At the DFT-r2SCAN level, hexagonal Au2InSn [P-6m2] shows a DOS within ~0.2 eV of EF of 0.295 states/eV per atom and a mean Fermi speed of 10.89 10⁵ m/s.